rev-vdW-DF2 gives TiMo₂S₈ (P-3m1, #164) (external pressure of 3 GPa) a volume of 19.5 Å³/atom.
MACE-MPA-0 (machine-learned potential) predicts that Ce₂IrRh₅B₂ (I4/mmm, #139) has a volume of 15.1 Å³/atom.
BEEF-vdW gives Sn2Ge2Si3 (R3m) (+0.8% biaxial strain in the (0001) plane) a volume of 26.2 Å³/atom.
rev-vdW-DF2 predicts that Zr₄N₄BrClI₂ (Ama2, #40) has a volume of 22.9 Å³/atom.